{"formula": "adsorbed CH on Al/Cu-terminated θ-CuAl2(101)", "case": "slab cell with a surface area of 1.41 nm²", "xc": "rev-vdW-DF2", "remark": "not checked against measurements; the surface itself rearranges", "mean energy of formation per adsorbate from CH4(g) and H2(g) at 4.3 per nm² [eV]": 1.58, "mean energy of formation per adsorbate from CH4(g) and H2(g) at 6.4 per nm² [eV]": 1.58}
{"formula": "CH adlayer on Al-terminated tetragonal D0₂₃ ZrAl3(110)", "case": "slab cell with a surface area of 1.47 nm²", "xc": "r2SCAN+rVV10//rev-vdW-DF2", "remark": "not checked against measurements; lies above a mixture of thinner and denser layers in rev-vdW-DF2", "mean energy of formation per adsorbate from CH4(g) and H2(g) at 2.0 per nm² [eV]": 1.44}
{"formula": "adsorbed CH3C on the Al/Ru-terminated (110) surface of RuAl", "case": "slab cell with a surface area of 1.01 nm²", "xc": "r2SCAN+rVV10//rev-vdW-DF2", "remark": "not checked against measurements; a forced packing, past saturation; lies above a mixture of thinner and denser layers in rev-vdW-DF2; the slab's lower magnetic state isn't used", "mean energy of formation per adsorbate from CH4(g) and H2(g) at 10.9 per nm² [eV]": 2.33}
{"formula": "MeCp-covered Rh(100)", "case": "slab cell with a surface area of 1.82 nm²", "xc": "rev-vdW-DF2", "remark": "not checked against measurements; a forced packing, past saturation", "mean energy of formation per adsorbate from CH4(g) and H2(g) at 3.3 per nm² [eV]": 4.52}